the 2H-AlP(10-10) surface (10.0 Å slab) was studied in HSE06@PBE, where its calculated electronic band gap equals 2.63 eV. Measurements on bulk AlP (F-43m) find a band gap of 2.45 eV (300 K).